Within SCAN, AgAsO4Zn (space group #82) (remark: doubtful: it includes the strain energy of another functional's geometry) is found to have an E_f of -1.23 eV per atom.